First-principles data

Formula	Space group	Theory	Remark	Magnetic moment per atom [μB per atom]
LiMgScWN4	Pc	DFT (r2SCAN)	-	0.00
GeB₂As₄O₁₁	C2	hybrid DFT (HSE06)	-	0.00
FeBe₄	I4/m	DFT (r2SCAN)	-	0.00
SrZnOSe	P6₃mc	rev-vdW-DF2	-	0.00
Ca2VO4	Pbam	r2SCAN+U	the magnetic order is undecided	0.14
Ca₆Ta₇N₁₄	P6₃/m	DFT (r2SCAN)	-	0.00
Ba₂CuTeO₆	P1̄	r2SCAN+U	-	0.00
ThMg₂Bi₂	P3̄m1	DFT (r2SCAN)	-	0.00
Ni₂GeO₄ (nickel orthogermanate)	Pnma	r2SCAN+U	-	0.00
Co5Pt	Cmmm	DFT (r2SCAN)	-	1.65
Ag5NiCo3MnO10	C2	r2SCAN+U	-	0.00
Mn₆TeO₁₂	R3̄	DFT (r2SCAN)	-	0.00
Ni₂BeSi₂	P3̄m1	DFT-PBEsol	-	0.00
Li2ScTiB6	P3m1	DFT (r2SCAN)	-	0.00
MgNiSc₆O₁₂	R3̄	DFT (r2SCAN)	-	0.00
La₃Al₅O₁₂ garnet	-	hybrid DFT (HSE06)	-	0.00